DFT results

## the gas-phase ion-pair formation e⁻ + WF → W⁺ + F⁻ + e⁻
CCSD(T)//ωB97X-D3(BJ) results
remark: not checked against measurements; includes a large, rough spin-orbit shift
minimum energy thermochemically required for the reaction at 0 K: 9.63 eV

## gas-phase reaction SiH3(NsBu2) → SiH3 + NsBu2
a collision-limit estimate on CCSD(T)//PBE0-D3(BJ) results
remark: not checked against measurements
upper limit of log10 k∞ (k∞ in s⁻¹) at 200 °C: -21.0
upper limit of log10 k∞ (k∞ in s⁻¹) at 300 °C: -14.0
upper limit of log10 k∞ (k∞ in s⁻¹) at 400 °C: -9.1

## SiO2 (amorphous, 4.1 surface OH per nm²), Al atom (bonded to C and 2 Cl, and to O of the surface) of intact adsorbed AlMeCl2, areal coverage of 0.69 per square nanometer
r2SCAN+rVV10 results
remark: one small patch, and a learned potential made the glass; the surface is metastable, as it has a lower form
Al–C bond length: 1.93 Å
min. Al-Cl bond distance: 2.15 Å
max. Al-Cl bond distance: 2.18 Å
Al(adsorbate)-O(surface) bond distance: 1.87 Å
z coordinate relative to the highest non-hydrogen atom of the slab without adsorbate: 1.7 Å

## a-GeS2, reaction Ge-S + HF → Ge-F + H-S of one molecule with one Ge-S bond, state: pre-reaction complex, site: one bond selected for low TS energy, length: 2.35 Å, attacked Ge neighbours: 2 S, leaving S neighbours: 2 Ge, bond angle at leaving S: 83°
r2SCAN+rVV10 results
remark: a learned potential made the glass
distance between the attacked Ge and the leaving S: 2.33 Å
Ge···F separation of the attacked centre and the guest molecule's F: 3.50 Å
d(F_molecule–H_transferred): 0.97 Å
distance of the transferred hydrogen atom from the leaving sulfur atom: 3.41 Å